{"formula": "amorphous InGaZnO4 of low density (5.24 g/cm³)", "case": "Zn atom (bonded to 4 O at 1.88 to 2.00 Å), defect-free, quenched sample 1", "xc": "HSE06 on r2SCAN geometries", "remark": "such values missed their lab check; a learned potential made the glass", "C_Q(⁶⁷Zn) [MHz]": -16.8}